Simulation summary

compound  symmetry  system  method  remark  result
amorphous oxide of In and Zn in the atomic ratio 2:1  -  O atom (bonded to 3 In and 1 Zn; 3.46 Å from the defect) at an O vacancy (charge +2; the missing O was bonded to 4 In; nearest metals In at 2.1 Å, In at 2.3 Å, In at 2.5 Å, In at 2.6 Å and In at 3.3 Å)  LAK on r2SCAN geometries  such values missed their lab check; a learned potential made the glass  NQCC C_Q for ¹⁷O 2.28 MHz
rhombohedral LaAlO3  R-3c  Co-on-Al substitution (Co_{Al}), total spin moment of 0 μB in the 0 charge state and 1 μB in the -1 charge state, with a metastable structure in the -1 charge state  HSE06 + one-dimensional multiphonon theory  a lower electronic state was found; other routes probably dominate; such values missed their lab check badly, and real capture can be far faster  direct multiphonon-emission cross section for valence-band hole capture at 300 K, q = -1 5.7e-23 cm²; direct multiphonon-emission cross section for valence-band hole capture at 150 K, q = -1 1.5e-23 cm²; direct multiphonon-emission cross section for valence-band hole capture at 450 K, q = -1 4.1e-22 cm²; nonradiative hole capture coefficient at 300 K, direct multiphonon emission, for a centre initially in charge state -1 4.1e-16 cm³/s; Ea of the hole-capture cross-section σp(T) around 300 K (initial charge state q = -1) 0.10 eV
product complex for the gas-phase protonolysis reaction MoH2Cl2 + H2 → MoH3Cl + HCl  -  total spin 1  PBE0-D3(BJ)//ωB97X-D3(BJ)  not checked against measurements  H_rel (298 K, separated reactants as zero) 97.5 kJ mol⁻¹
bare TiN(100)  -  one impact of a neutral 25 eV Ar atom, incident along the normal, on a line that passes 0.63 Å from N at the top and 1.49 Å from Ti 0.2 Å below the top, slab at 0 K, depths below the host's highest atom, negative above it  r2SCAN molecular dynamics  one trajectory, not a mean  distance of the incident particle from the nearest target atom 1.2 fs into the simulation 3.87 Å; distance of the incident particle from the nearest target atom 7.1 fs into the simulation 3.23 Å; distance of the incident particle from the nearest target atom 13 fs into the simulation 2.60 Å; distance of the incident particle from the nearest target atom 19.1 fs into the simulation 2.03 Å; distance of the incident particle from the nearest target atom 26 fs into the simulation 1.72 Å; distance of the incident particle from the nearest target atom 32.6 fs into the simulation 1.81 Å
Rh  Fm-3m  kink in the {100}-microfaceted close-packed step (A step) on the (111) surface, derived from the unreconstructed high-index (15 13 23) face with one kink every 12.0 Å and 8.7 Å wide terraces  r2SCAN+rVV10 on rescaled PBEsol geometries  this method missed its lab check; not converged with the slab's thickness or the k-mesh  kink creation energy 217 meV; average thermal kink spacing estimated at 25 °C for non-interacting kinks 630 nm; average thermal kink spacing estimated at 200 °C for non-interacting kinks 28 nm; average thermal kink spacing estimated at 400 °C for non-interacting kinks 5.9 nm
beta-Ga2O3  C2/m  Ca on Ga's site next to F on O's site, charge +1, spin 1/2, on the O site with 3 Ga at a mean 1.91 Å and the Ga site with 6 O at a mean 2.00 Å, about C1 symmetry, nucleus: Ca with 5 O at 2.13 to 2.31 Å and 1 F at 2.24 Å, part of the defect, 2.31 Å from the atom with the most spin  PBEsol on HSE06 geometries  the isotropic part lacks core polarization  ⁴³Ca Fermi-contact hyperfine constant 2.17 MHz; anisotropic ⁴³Ca hyperfine constant b (A∥ = a + 2b) -0.25 MHz
the reaction Ni(iPr-amd)2* → Ni(iPr-amd)* + iPr-amd* on Ni/Si-terminated NiSi(111) precovered with 3.9 Cl per nm²  -  1.54 nm² cell, iPr-amd: N,N'-diisopropylacetamidinate  optB88-vdW//rev-vdW-DF2  the same calculation in rev-vdW-DF2 missed its lab check on clean surfaces' barriers; the surface itself rearranges; the layer rearranges into a higher form than its reference, and a lower one may exist; an adsorbed state may be short-lived; the saddle has no imaginary mode on a rigid slab; the search may have missed a lower arrangement of the layer  Ea from the adsorbed reactant 0.42 eV
amorphous In-Ga-Zn-O (In:Ga:Zn = 3:1:1)  -  O atom (bonded to 2 In and 1 Ga; to 3 In and 1 Ga without the defect; 3.41 Å from the defect) at an O vacancy holding one H (charge -1; as H on metal; the missing O was bonded to 4 In; nearest metals In at 2.2 Å, In at 2.3 Å, In at 2.5 Å, In at 2.6 Å and Ga at 3.5 Å)  HSE06 on r2SCAN geometries  such values missed their lab check; a learned potential made the glass; it may ionize in a larger cell; metals trap two of the electrons, and in HSE06 such forms are almost never as stable as charge +1  NQCC C_Q for ¹⁷O 3.46 MHz
amorphous oxide of In and Ga in the atomic ratio 1:5  -  O atom (bonded to 3 Ga; 3.64 Å from the defect) at an O vacancy (charge 0; the missing O was bonded to 4 Ga; nearest metals Ga at 1.5 Å, Ga at 2.0 Å, Ga at 2.3 Å, Ga at 2.4 Å and Ga at 3.3 Å)  r2SCAN  such values missed their lab check; a learned potential made the glass  NQCC C_Q for ¹⁷O 4.22 MHz; asymmetry parameter η of the electric field gradient tensor 0.58
surface-fluorinated α-Al2O3(0001), 10.2 F nm⁻²  -  ligand transfer F* + HCl → Cl* + HF, which hands Cl to a top Al atom (originally bonded to 2 O and 2 F), cell area 1.37 nm²  ωB97M-V//r2SCAN+rVV10  not checked against measurements; the starting site has a lower form  energy of the deepest minimum found relative to the separated reactants -0.62 eV; reaction energy from the deepest bound state found to the separated products 0.79 eV
interstitial H near the interface of nitrided SiO2 on the polar faces of 4H-SiC  -  0.2 Å into the amorphous SiO2 from interface 2, the C face, (000-1), of 4H-SiC against nitrided SiO2, bonded to 1 N at charge +1, bonded to 1 C at charge -1  HSE06  one site in one model; a metastable level; includes a wider rearrangement of the stack; its rebonding leaves an atom further out short of a bond; this method missed its lab check  vertical transition level for charge 0 to -1 above the VBM of 4H-SiC 2.06 eV; E_relax after vertical transition (0 → -1) 0.56 eV; ΔQ (0/-1) 3.1 amu^½ Å
atomic O adsorbed on Mo(110) precovered with 6.2 I per nm²  -  1.12 nm² cell  rev-vdW-DF2  -  net Bader charge of the adsorbate -1.07 e; change in surface work function after adsorption 0.04 eV; largest harmonic frequency of the adsorbed species 496 cm^-1
α-quartz SiO2  P3221  Hf-S pair (Hf_{Si}–S_{O}), charge +3, spin 1/2, about C1 symmetry, nucleus: O with 1 Si at 1.66 Å and 1 Hf at 1.89 Å, 2.93 Å from the atom with the most spin  PBEsol on HSE06 geometries  -  Fermi contact hyperfine coupling a_iso of ¹⁷O -6.39 MHz; axial component of the ¹⁷O hyperfine tensor, (A∥ − A_iso)/2 -2.81 MHz; ¹⁷O quadrupolar coupling constant CQ -2.74 MHz; net unpaired spin inside the atomic Voronoi polyhedron 0.024 electrons
regular Si atom (as a self-trapping site) near the interface of SiO2 on Si(001) (model 2)  -  distance to interface 2 = 4.9 Å, in a-SiO2, O coordination number 4  HSE06  one site in one model; shallow levels aren't counted  thermodynamically stable charge state across the entire band gap of Si 0.00 e
reaction Pt(CH3)3Cp(g) + 16 N2O(g) → Pt(s) + 8 CO2(g) + 7 H2(g) + 16 N2(g)  -  -  RPBE//rev-vdW-DF2  this method missed its lab check, putting depositions too far uphill  ΔE_elec of reaction -38.02 eV; ΔG at 200 °C with each gas at 1 bar -48.81 eV; ΔG at 300 °C with each gas at 1 bar -50.67 eV; ΔG at 400 °C with each gas at 1 bar -52.57 eV
cubic Y2O3  -  Ge-N pair (Ge_{Y}–N_{O}), charge state -2, C1 symmetry  HSE06 at r2SCAN's lattice  -  bond length r(N–Ge) in the defect centre 1.843 Å